First-principles data

According to PBEsol, an Y atom occupying a Lu lattice site in Cu5Lu [I-4m2] (-2% biaxial strain in the (001) plane, 1/4 doping) has a DOS within ~0.4 eV of EF of 0.463 states/eV per atom.